Within HISS, a (010) film of HfIn2 (about 14 Å thick, with Sn for the outermost In) is found to have a work function of 3.86 eV. The (101) surface of Ag2Cu3 (space group I4/mmm) (8.2 Å film) was studied in MS0, where its work function equals 4.29 eV. The (100) surface plane of TaNb5W2 (space group I4/mmm, tetragonal) (thickness t = 6.9 Å) was studied in HISS, where its work function equals 4.85 eV. The (101) surface plane of U2N2Te (space group I4/mmm, tetragonal) (thickness t = 11.0 Å) was studied in PBEsol, where its work function equals 2.22 eV. When VO2 (P21/c) is measured, the work function is 4.81 eV. Within PBEsol, the (100) surface plane of paramontroseite VO2 (thickness t = 18.5 Å) is found to have a work function of 5.68 eV. The (100) surface plane of LaCu2GaSn (space group P4/nmm, tetragonal) (thickness t = 8.7 Å) was studied in r²SCAN+SOC (remark: doubtful: the cells may differ in a second way, such as a distortion that only some of them made, so their differences needn't come from the stated change), where its work function equals 4.03 eV. The (10-10) surface plane of Pd2Bi (space group P-62m, hexagonal) (thickness t = 13.3 Å) was studied in HSE06, where its work function equals 4.40 eV. Within r2SCAN, the (10-10) surface plane of La6In2Al (space group P-62m, hexagonal) (thickness t = 21.9 Å) is found to have a work function of 2.67 eV. Within HSE12, the (110) surface plane of Mg4NbRh5 (space group P4/mmm, tetragonal) (thickness t = 8.8 Å) is found to have a work function of 4.37 eV. The (10-11) surface plane of Y4Pd2Ag (space group R-3m, rhombohedral) (thickness t = 4.2 Å) was studied in r2SCAN, where its work function equals 2.52 eV. The (100) surface plane of Ba3Pd7In2 (space group C2/m, monoclinic) (thickness t = 4.7 Å) was studied in HSE06, where its work function equals 2.87 eV. Within optB88-vdW, a film, in (111) orientation, of VPd3 (ca. 11 Å thick, outermost palladium exchanged for platinum) is found to have a work function of 5.24 eV. The (100) surface of Ba2In (space group Pnma) (11.7 Å film) was studied in PBEsol, where its work function equals 2.22 eV. A free-standing 2D crystal of Ge2Te3 (space group P-31m, trigonal) (1L) was studied in rVV10, where its work function equals 5.22 eV. The (110) surface of AuAg (space group Pmma) (12.2 Å film) was studied in HSE06, where its work function equals 4.53 eV. The (11-20) surface plane of ZrCuGa (space group P-6m2, hexagonal) (thickness t = 10.4 Å) was studied in r²SCAN+D3(BJ)-ATM, where its work function equals 4.31 eV. Within LDA, the (11-20) surface plane of CoAuAgSn2 (space group P3m1, trigonal) (thickness t = 8.7 Å) (remark: doubtful: the cells may differ in a second way, such as a distortion that only some of them made, so their differences needn't come from the stated change) is found to have a work function of 4.35 eV. Within r²SCAN+rVV10, the (10-11) surface plane of Co5Ge3 (space group P6_3/mcm, hexagonal) (thickness t = 9.3 Å) is found to have a work function of 4.53 eV. Within PBEsol, the (100) surface plane of La2Cu2O5 (space group C2/m, monoclinic) (thickness t = 18.3 Å) (remark: doubtful) is found to have a work function of 4.49 eV. The (110) surface plane of Y5Bi4S (space group I4/m, tetragonal) (thickness t = 20.4 Å) was studied in r2SCAN, where its work function equals 3.77 eV. Within r2SCAN, the (100) surface plane of Ta2Si (space group Pnma, orthorhombic) (thickness t = 13.4 Å) is found to have a work function of 3.75 eV. Within r2SCAN, the (110) surface plane of YRuRhSn (space group F-43m, cubic) (thickness t = 9.2 Å) is found to have a work function of 3.78 eV. The (10-10) surface plane of Hf3Co2Zn3 (space group P-62m, hexagonal) (thickness t = 5.8 Å) was studied in PBEsol, where its work function equals 3.87 eV. Within HSE06, the (100) surface plane of La2NiGaSi2 (space group Imm2, orthorhombic) (thickness t = 4.1 Å) is found to have a work function of 2.61 eV. The (001) surface plane of AuAg3 (space group Cmcm, orthorhombic) (thickness t = 9.4 Å) was studied in TM (remark: doubtful: the k-mesh, or the interpolation on it, may be too coarse), where its work function equals 4.52 eV. Within HSE06, the (100) surface plane of Ba2AuSe (space group Pmmn, orthorhombic) (thickness t = 9.1 Å) is found to have a work function of 2.37 eV. Within MS1, a film, in (001) orientation, of Mg4PdBi (~10 Å thick, indexed on the ordered crystal's axes, outermost Mg replaced by In) is found to have a work function of 3.82 eV. The (100) surface plane of Mo5Ag (space group C2/m, monoclinic) (thickness t = 7.7 Å) was studied in PBEsol, where its work function equals 4.08 eV. Within BEEF-vdW, the (110) surface plane of MgZrNi2 (space group Fm-3m, cubic) (thickness t = 4.4 Å) is found to have a work function of 3.88 eV. Within PBEsol, the (100) surface plane of Pd6ZnSi (space group I4/mmm, tetragonal) (thickness t = 10.1 Å) is found to have a work function of 4.99 eV. The (0001) surface of Mn2Ga2Sn (space group P-3m1) (9.9 Å film) was studied in PBEsol, where its work function equals 4.54 eV. Within LDA, a film, in (001) orientation, of Y2Sb (ca. 8 Å thick, outermost yttrium exchanged for scandium) is found to have a work function of 3.37 eV.